First-principles data

When F on O's site next to Li on Ga's site in beta-Ga2O3 in C2/m (charge +1, spin 1, on the Ga site with 4 O at a mean 1.84 Å and the O site with 3 Ga at a mean 1.91 Å, about Cs symmetry, nucleus: Ga with 4 O at 1.82 to 1.89 Å, 1.89 Å from the atom with the most spin, mean of 2 alike) is calculated with DD-PBE0 on HSE06 geometries (remark: the isotropic part lacks core polarization), the ⁶⁹Ga isotropic hyperfine coupling is -39.2 MHz and the ⁶⁹Ga anisotropic hyperfine parameter b (A∥ = a + 2b) is 0.63 MHz.
We ran PBEsol on HSE06 geometries on the O–Zr complex (O_N–Zr_Al) in wurtzite AlN in P63mc, No. 186 (charge +1, spin 1/2, about Cs symmetry, nucleus: Al with 4 N at 1.88 to 1.90 Å, 3.28 Å from the atom with the most spin, mean of 2 alike) and found that its ²⁷Al quadrupolar coupling constant is -1.19 MHz and its Voronoi spin population of the atom is 0.009 electrons.
We ran r²SCAN on r²SCAN+rVV10 geometries on the adsorbed product of the step O-Fe(C5H5)* + H2S → O-Fe(SH)* + CpH (earlier: FeCp2 binds at O-H and loses Cp as CpH) on silanol-terminated SiO2 (α-cristobalite, (101) face) with 4.9 single ≡Si–OH sites per nm² (adsorption density 0.61 nm⁻²) (remark: the product may have lower forms) and found that its change in vacuum level on adsorption (after minus before) is 0.00 eV.
When the gas-phase dissociative ionization e⁻ + Nb(O)HEt2 → Nb(O)HEt + C2H5⁺ + 2 e⁻ is calculated with CCSD(T)//ωB97X-D3(BJ) (remark: not checked against measurements; some of this molecule's thresholds have a large triples correction), the thermochemical reaction threshold ΔE(0 K) is 10.99 eV.
We ran RPBE//rev-vdW-DF2 on Ta(NH2)(HI)I4* dissociation into Ta(NH2)I4* + HI* on the nitrogen-terminated (10-11) surface of ε-TaN (remark: further bonds break past the saddle) and found that its transition-state energy relative to the adsorbed reactant is 0.23 eV.
We ran DD-PBE0 on HSE06 geometries on an oxygen divacancy (v_O–v_O) in InGaZnO4 in P2/m, No. 10 (Ga and Zn ordered in rows, charge +1, spin 1/2, on the O site with 3 In and 1 Zn at a mean 2.12 Å and the O site with 3 In and 1 Zn at a mean 2.12 Å, about C2h symmetry) (remark: this charge is never the stable one) and found that its total spin-up minus spin-down population of the Ga atoms is 0.02 electrons, its total spin-up minus spin-down population of the In atoms is 0.45 electrons, its total spin-up minus spin-down population of the O atoms is 0.38 electrons and its total spin-up minus spin-down population of the Zn atoms is 0.15 electrons.
When vacancy-mediated Ag diffusion in IrSi in Pnma, No. 62 (Ir-site species + V_Ir pair, cell setting b < a < c, chemical-potential range cut off by elemental precipitation or spontaneous vacancies, stability against other compounds not imposed) is calculated with RPBE on r²SCAN geometries (remark: the same calculation in r2SCAN missed its lab check; an upper bound; diffusion in real samples may be far faster), the Q with thermal equilibrium vacancies (Ir-rich limit) is 4.52 eV and the Q with thermal equilibrium vacancies (Si-rich limit) is 3.19 eV.
When the Y–vacancy complex (Y_La–v_La) in hexagonal La2O3 in P-3m1, No. 164 (charge state -3) is calculated with DFT-r2SCAN, the O Bader charge (one atom, 1.4 Å from the defect center) is -1.35 e, the O Bader charge (one atom, 2.1 Å from the defect center) is -1.40 e, the mean Bader charge per atom for 2 O atoms lying 3.1 Å from the defect center is -1.39 e, the mean Bader charge per atom for 2 La atoms lying 3.2 Å from the defect center is 2.07 e, the O Bader charge (one atom, 3.2 Å from the defect center) is -1.33 e and the O Bader charge (one atom, 3.3 Å from the defect center) is -1.33 e.
We ran r²SCAN+rVV10 on GaN with 16.7% cation-site In doping in the layered-hexagonal (h-BN-type) phase, layers held planar (ε_xx = ε_yy = +1% referred to the wurtzite phase's (0001) plane, one SQS realization, Ga40In8N48) (remark: not checked against measurements) and found that its ΔE relative to the wurtzite film is 503.6 meV per formula unit.
We ran r²SCAN on r²SCAN+rVV10 geometries on an N atom (in C4H10N; bonded to H and C, and to Ti of the surface) of the adsorbed product of the step SiH2(NHtBu)2 → SiH2(NHtBu)* + NHtBu* on TiN(100) (clean surface) (adsorption density 0.86 nm⁻²) (remark: the program warned about the relaxation's electronic state; the product may have lower forms) and found that its ground-state partial charge on N from Bader analysis is -1.27 e.
When an O atom (bonded to 1 In, 1 Ga and 2 Zn; 3.06 Å from the defect) at an O vacancy (charge 0; the missing O was bonded to 2 In, 1 Ga and 1 Zn; nearest metals Ga at 1.6 Å, In at 1.9 Å, Zn at 2.3 Å, In at 2.7 Å and Ga at 3.0 Å) in amorphous In-Ga-Zn oxide (In:Ga:Zn = 1:1:2) is calculated with DFT-r2SCAN (remark: not checked against measurements; a learned potential made the glass; includes a lasting rearrangement of the glass; with the core hole its sign may differ), the ΔE_B(O 1s, initial state) with respect to the pristine-film O average is 0.13 eV and the change in the atom's initial-state O 1s binding energy on introducing the defect is -0.19 eV.
We ran r²SCAN+rVV10 with PBEsol's Born charges and ε∞ on a rutile TiO2 supercell of 16 formula units containing 1 titanium vacancy and 2 W substituting for Ti (lowest arrangement found, stress-free, space group Fmmm, the ideal rutile cell's axes a ≤ b, single domain at 0 K and fixed strain) (remark: this method missed its lab check; functionals disagree on whether it's polar; undoped rutile TiO2 comes out much too soft) and found that its smallest eigenvalue of the static dielectric tensor is 183, its principal static dielectric constant ε_2 (ε_1 ≤ ε_2 ≤ ε_3) is 201 and its ε_static (largest eigenvalue) is 391.